Calculations on BaCd₂Sb₂ (space group P-3m1) with PET-OMAD-S (machine-learned potential) yield a shear modulus (Hill average) of 13.23 GPa, a Young's modulus (Hill average) of 35.72 GPa, an elastic constant C11 of 72.28 GPa, an elastic constant C12 of 26.27 GPa, an elastic constant C13 of 26.78 GPa and an elastic constant C33 of 55.68 GPa.